r2SCAN+rVV10 gives SF4/Si(100)-(2×1)-H (one H bonded to each dimer atom) (molecular adsorption, coverage 0.85 nm⁻²) (remark: at best metastable, as a reacted form is lower in r2SCAN+rVV10) a distortion energy of the surface on adsorption of 0.01 eV, a deformation energy of the adsorbate of 0.01 eV, a ΔE_int of the deformed adsorbate and slab of -0.31 eV, a non-local van der Waals contribution to the adsorption energy of -0.19 eV, a zero-point energy change upon adsorption (ΔZPE) of 0.01 eV and an ω_max of the adsorbate (harmonic) of 844 cm⁻¹.
r2SCAN+rVV10 gives AlEt3 adsorbed on fluorinated monoclinic HfO2(001), with 7.6 bridging F per nm² (coverage 0.95 per nm², intact) (remark: one of several forms of this termination; the surface is metastable, as it has a lower form) a distortion energy of the surface on adsorption of 0.58 eV, a deformation energy of the adsorbate of 0.98 eV, a ΔE_int of the deformed adsorbate and slab of -3.62 eV and a non-local van der Waals contribution to the adsorption energy of -0.66 eV.